Computed values

* NiCl₂(ads) → NiCl(ads) + Cl(ads) on Ni-terminated δ-Ni₂Si(100) (axes b < a < c), I-precovered at 5.7 nm⁻², 1.05 nm² cell: RPBE//rev-vdW-DF2 (remark: it may split as it lands; the barrier may be too low, as DFT didn't follow the whole path) activation energy from the adsorbed reactant 0.82 eV
* reaction Ru(Me-amd)2(CO)2* → Ru(Me-amd)(CO)2* + Me-amd* on Ru(0001) precovered with 5.0 H per nm², 1.59 nm² cell, Me-amd: N,N'-dimethylacetamidinate: RPBE//rev-vdW-DF2 (remark: the search may have missed a lower arrangement of the layer) activation energy from the adsorbed reactant 0.32 eV, apparent activation barrier, referenced to the gas-phase reactant -0.19 eV
* the reaction HfNF2* → HfF2* + N* on Hf/N-terminated HfN(100): optB88-vdW//rev-vdW-DF2 (remark: the same calculation in rev-vdW-DF2 missed its lab check; the saddle has no imaginary mode on a rigid slab; a much lower path may exist) activation energy from the adsorbed reactant 2.82 eV
* the reaction AlH(iPr-amd)* → AlH* + iPr-amd* on Al-terminated Ni2Al3(10-11), iPr-amd: N,N'-diisopropylacetamidinate: r2SCAN+rVV10//rev-vdW-DF2 (remark: the same calculation in rev-vdW-DF2 missed its lab check) activation energy from the adsorbed reactant 1.42 eV
* surface reaction SiCl₃CH₃_ads → SiCl₂CH₃_ads + Cl_ads on single-crystal Co(0001): optB88-vdW//rev-vdW-DF2 (remark: the same calculation in rev-vdW-DF2 missed its lab check; further bonds break past the saddle) activation energy from the adsorbed reactant 0.61 eV, apparent activation barrier, referenced to the gas-phase reactant 0.03 eV
* reaction Ni(CH2CHCH2)(Cp)* → Ni(Cp)* + CH2CHCH2* on Al-terminated NiAl(100): RPBE//rev-vdW-DF2 (remark: the saddle has no imaginary mode on a rigid slab; the barrier may be too low, as DFT didn't follow the whole path) activation energy from the adsorbed reactant 0.19 eV, apparent activation barrier, referenced to the gas-phase reactant -1.73 eV
* reaction MoCp(CO)2(NO)* → Mo(cyclo[CCHCHCHCH])(CO)2(NO)* + H* on Mo(321) precovered with 10.8 H per nm², 1.67 nm² cell: RPBE//rev-vdW-DF2 (remark: an adsorbed state may be short-lived) activation energy from the adsorbed reactant 1.75 eV
* SiH₂I₂* → SiH₂I* + I* on Si-terminated IrSi(011) (b < a < c) with 19.1 Ir nm⁻² preadsorbed, 1.57 nm² cell: optB88-vdW//rev-vdW-DF2 (remark: the same calculation in rev-vdW-DF2 missed its lab check on clean surfaces' barriers; it may split as it lands; the surface itself rearranges; the saddle is mainly another motion than the bond's breaking) activation energy from the adsorbed reactant 0.35 eV